Simulation summary

We ran HSE06 ΔSCF on r²SCAN geometries on an Ir atom occupying a Ga lattice site (Ir_Ga) in ZnGaInO₄ (P2/m, monoclinic) (Ga and Zn ordered in rows, charge +2, atom: Zn with 5 O at 1.94 to 2.29 Å, 3.4 Å from the defect) (remark: such values missed their lab check, which had only other elements) and found that its core-level Zn 2p binding-energy shift (relative to the perfect crystal) is 0.93 eV.